Calculated properties

formula  system  method  remark  result
(101) face of α-cristobalite (SiO2) bearing 4.9 single silanols (≡Si–OH) per square nanometre  reaction O-GaMe2* + tBuOH → O-GaMe(OtBu)* + CH4 (co-reactant's ligand exchange; following O-H* + GaMe3 → O-GaMe2* + CH4; the grafted Ga is bonded to one O and one OH of the surface), 1.63 nm² supercell  r2SCAN+rVV10  not checked against measurements  adsorption energy prior to reaction (negative values indicate binding) -1.08 eV; reaction energy from separated reactants to separated products -0.69 eV; energy of reaction ΔEr at the most favourable site studied (reactants and products both separated) -1.30 eV; ΔE_rxn from separated reactants to products still adsorbed on the surface -0.98 eV; volatile by-product desorption energy 0.29 eV
adsorbate-free Si(001)-(2×1) strained biaxially by +1.5% in the surface plane  reaction Ge2H6(g) → GeH3* + GeH3* (dissociative adsorption; the two halves go to facing atoms of two dimer rows) at whichever two nearby dimer atoms give the lowest path (bare Si and bare Si), 2.44 nm² surface cell  rev-vdW-DF2//r2SCAN+rVV10  not checked against measurements  adsorption energy prior to reaction, negative for binding -0.71 eV